Computed values

formula; theory; work of separation [J/m^2]; shortest interatomic distance across the interface [Å]; interface dipole barrier [eV]
CuAlS2 (101) [I-42d] on a HfO2 (210) [Pca21] substrate; r²SCAN+rVV10; 1.95; 1.80; 1.71